{"compound": "Na2LiRh3S6", "space_group": "R-3", "method": "DFT (PBEsol)", "K_0 [GPa]": 74}
{"compound": "TaAu4", "space_group": "I4/m", "method": "MACE-MPA-0 (machine-learned potential)", "K_0 [GPa]": 172}